DFT results

aqueous [BF2(OH)2]⁻ ion, tetrahedral configuration, multiplicity 1 by ωB97M-V/SMD//B3LYP-D4 with no outer waters → IAO partial charge of B 1.02 e, average IAO charge per F ligand -0.55 e, mean IAO fragment charge per hydroxido ligand -0.46 e, intrinsic atomic orbital (IAO) charge of the most positive hydrogen 0.394 e